First-principles data

Crystal	System	Functional	Remark	Average I–Nb ICOHP of added I bonded to 4 Nb [eV]	Mean iodine–niobium bond order (ICOBI) for added iodine bound to 4 Nb
I-covered Nb(110) at a coverage of 1.1 I atoms/nm², starting from the clean surface	0.92 nm² cell	r2SCAN+rVV10	from a provisional projection	-1.62	0.29